[PBEsol] ordered SrZr0.5Ti0.5O3 [#124]: energy relative to the ordered I4/m structure = 12.57 meV per atom
[rigid-ion Morse (force field)] Ba2 O6 Sn1 Zr1 [#123], P4/mmm order with 33% unlike pairs: energy relative to the ordered I4/m structure = 2.688 meV per atom
[LDA] strontium nickel tungstate [#124] (remark: not the ground state; doubtful: it includes the strain energy of another functional's geometry): energy relative to the ordered I4/m structure = 78.53 meV per atom
[PBE] Nb1 O6 Ru1 Sr2 [#124] (remark: doubtful: it includes the strain energy of another functional's geometry): energy relative to the ordered I4/m structure = 15.71 meV per atom
[LDA+U] ordered PbZr0.5Ti0.5O3 [#124] (remark: doubtful: it includes the strain energy of another functional's geometry): energy relative to the ordered I4/m structure = 12.74 meV per atom
[PBEsol] Sr2TiRuO6 [P4/mcc] (remark: doubtful: it includes the strain energy of another functional's geometry): energy relative to the ordered I4/m structure = 3.362 meV per atom
[PBEsol] Nb1 O6 Pb2 Ru1 [#127] (remark: doubtful: it includes the strain energy of another functional's geometry): energy relative to the ordered I4/m structure = 16.17 meV per atom
[PW91] Sr2MgWO6 [P4/mcc] (remark: doubtful: it includes the strain energy of another functional's geometry): energy relative to the ordered I4/m structure = 97.34 meV per atom
[vdW-DF-cx] ordered SrHf0.5Zr0.5O3 [#127] (remark: doubtful: it includes the strain energy of another functional's geometry): energy relative to the ordered I4/m structure = 0.113 meV per atom
[LDA] strontium gallium tantalate [#127] (remark: doubtful: it includes the strain energy of another functional's geometry): energy relative to the ordered I4/m structure = 25.55 meV per atom
[PBE] O6 Ru1 Sn1 Sr2 [#127] (remark: doubtful): energy relative to the ordered I4/m structure = -25.49 meV per atom
[PBEsol+U] Sr2HfTiO6 [P4/mcc] (remark: doubtful: it includes the strain energy of another functional's geometry): energy relative to the ordered I4/m structure = 6.480 meV per atom
[PBEsol] Sr2HfSnO6 [P4/mcc]: energy relative to the ordered I4/m structure = 5.489 meV per atom
[r2SCAN] O6 Sn1 Sr2 Zr1 [#124]: energy relative to the ordered I4/m structure = 7.452 meV per atom